DFT results

According to HSE06+D3(BJ), RbKBrI(110) [#123] (13.8 Å thick) has a calculated lowest direct band-gap energy E_dir of 5.083 eV.
Experiment gives BaCrO4 (Pnma) a band gap of 2.6 eV. At the DFT (PBEsol) level, barium chromate [#141] shows a calculated lowest direct band-gap energy E_dir of 2.498 eV.
According to HSEsol, Mg2CdZnS4(010) [#8] (9.9 Å thick) has a calculated lowest direct band-gap energy E_dir of 3.595 eV.
According to hybrid DFT (HSE06), clinopyroxene CaZnGe2O6 [C2/c] has a calculated lowest direct band-gap energy E_dir of 4.690 eV.